First-principles data

La2Cu2O2SeS (P4mm) by r2SCAN => k²_max (thickness-shear mode) 0.3 %, largest effective transverse piezoelectric coefficient of a clamped film 0.10 C/m², highest piezoelectric harvester figure of merit 0.06 GPa
NH4Be2(BO3)F2 (R3) by r2SCAN+rVV10 and r2SCAN => k²_max (thickness-shear mode) 2.2 %, largest effective transverse piezoelectric coefficient of a clamped film 0.15 C/m², highest piezoelectric harvester figure of merit 0.5 GPa
aluminum monoselenide (AlSe) (P-6m2) by r2SCAN+rVV10 and r2SCAN => k²_max (thickness-shear mode) 0.3 %, largest effective transverse piezoelectric coefficient of a clamped film 0.12 C/m², highest piezoelectric harvester figure of merit 0.2 GPa
HgBeS2 (Cm) by r2SCAN => k²_max (thickness-shear mode) 3.5 %, largest effective transverse piezoelectric coefficient of a clamped film 0.57 C/m², highest piezoelectric harvester figure of merit 2.8 GPa
CdZn3Se4 (P-43m) by r2SCAN => k²_max (thickness-shear mode) 0.1 %, largest effective transverse piezoelectric coefficient of a clamped film 0.06 C/m², highest piezoelectric harvester figure of merit 0 GPa
LiBeSb (P63mc) by r2SCAN => k²_max (thickness-shear mode) 1.8 %, largest effective transverse piezoelectric coefficient of a clamped film 0.41 C/m², highest piezoelectric harvester figure of merit 1.0 GPa
Zn2CoO4 (P4122) by r2SCAN+U and HSE06 => k²_max (thickness-shear mode) 0.0 %, largest effective transverse piezoelectric coefficient of a clamped film 0.03 C/m², highest piezoelectric harvester figure of merit 0.01 GPa
ordered Mg0.5Cd0.5S (P3m1) by r2SCAN => k²_max (thickness-shear mode) 6.6 %, largest effective transverse piezoelectric coefficient of a clamped film 0.47 C/m², highest piezoelectric harvester figure of merit 3.1 GPa
Zn2GeSiN4 (I-42m) by r2SCAN => k²_max (thickness-shear mode) 0.9 %, largest effective transverse piezoelectric coefficient of a clamped film 0.33 C/m², highest piezoelectric harvester figure of merit 1.3 GPa
GaPOSe3 (P1) by r2SCAN => k²_max (thickness-shear mode) 1.9 %, largest effective transverse piezoelectric coefficient of a clamped film 0.20 C/m², highest piezoelectric harvester figure of merit 0.56 GPa
Al9Si2O16(BO3) (Cm) by r2SCAN => k²_max (thickness-shear mode) 4.2 %, largest effective transverse piezoelectric coefficient of a clamped film 0.71 C/m², highest piezoelectric harvester figure of merit 7.6 GPa
ordered GeTe0.875Se0.125 (R3m) by r2SCAN+rVV10 and r2SCAN => k²_max (thickness-shear mode) 28.5 %, largest effective transverse piezoelectric coefficient of a clamped film 3.37 C/m², highest piezoelectric harvester figure of merit 10.5 GPa
lithium peroxide (Li2O2) (P-62m) by r2SCAN => k²_max (thickness-shear mode) 1.2 %, largest effective transverse piezoelectric coefficient of a clamped film 0.28 C/m², highest piezoelectric harvester figure of merit 1.3 GPa
titanium(IV) sulfide (TiS2) (P63mc) by r2SCAN+rVV10 and r2SCAN => k²_max (thickness-shear mode) 0.1 %, largest effective transverse piezoelectric coefficient of a clamped film 0.06 C/m², highest piezoelectric harvester figure of merit 0.01 GPa
LaBiO2S (P3m1) by r2SCAN => k²_max (thickness-shear mode) 13.8 %, largest effective transverse piezoelectric coefficient of a clamped film 1.77 C/m², highest piezoelectric harvester figure of merit 9.4 GPa
NaLa2(CO3)3F (P-6m2) by r2SCAN => k²_max (thickness-shear mode) 6.5 %, largest effective transverse piezoelectric coefficient of a clamped film 0.83 C/m², highest piezoelectric harvester figure of merit 6.8 GPa
NiCr2GeO6 (R3) by r2SCAN+U and HSE06 => k²_max (thickness-shear mode) 1.5 %, largest effective transverse piezoelectric coefficient of a clamped film 0.36 C/m², highest piezoelectric harvester figure of merit 1.4 GPa
wurtzite zinc(II) oxide by r2SCAN => k²_max (thickness-shear mode) 14.5 %, largest effective transverse piezoelectric coefficient of a clamped film 1.31 C/m², highest piezoelectric harvester figure of merit 18.5 GPa
lanthanum calcium borate (CaLa2B10O19) (C2) by r2SCAN => k²_max (thickness-shear mode) 3.0 %, largest effective transverse piezoelectric coefficient of a clamped film 0.42 C/m², highest piezoelectric harvester figure of merit 2.2 GPa
ordered Hg0.5Zn0.5Se (I-42d) by r2SCAN+rVV10 and r2SCAN => k²_max (thickness-shear mode) 1.9 %, largest effective transverse piezoelectric coefficient of a clamped film 0.30 C/m², highest piezoelectric harvester figure of merit 0.61 GPa
K2GeF6 (P63mc) by r2SCAN => k²_max (thickness-shear mode) 0.1 %, largest effective transverse piezoelectric coefficient of a clamped film 0.07 C/m², highest piezoelectric harvester figure of merit 0.09 GPa
zinc(II) sulfide (ZnS) (P3m1) by r2SCAN => k²_max (thickness-shear mode) 0.5 %, largest effective transverse piezoelectric coefficient of a clamped film 0.16 C/m², highest piezoelectric harvester figure of merit 0.3 GPa
BaLaAlO4 (P212121) by r2SCAN => k²_max (thickness-shear mode) 0.1 %, largest effective transverse piezoelectric coefficient of a clamped film 0.13 C/m², highest piezoelectric harvester figure of merit 0.1 GPa
FeTiSbO6 (P42nm) by r2SCAN+U and HSE06 => k²_max (thickness-shear mode) 0.3 %, largest effective transverse piezoelectric coefficient of a clamped film 0.39 C/m², highest piezoelectric harvester figure of merit 0.72 GPa